Simulation summary

ZnGa₂GeO₆ (space group R3) by HSE06 => volume 9.7 Å³ per atom
In₃Zn₃Pt₂PdZr₃ (space group Imm2) by BEEF-vdW (remark: doubtful: it includes the strain energy of another functional's geometry) => energy relative to the composition-weighted average of ZrPtZnIn and ZrPdZnIn in their F4̄3m forms -1.434 meV atom⁻¹
Hf₂MgC (space group R3m) by r2SCAN-L => calculated E_gap 0.00 eV
ordered K₀.₅Na₀.₅C (space group Pmmn) by HSE06+BSE => binding energy of the first direct exciton 1.835 eV, lowest bright exciton energy 4.277 eV, n at 589 nm including e–h interaction 1.809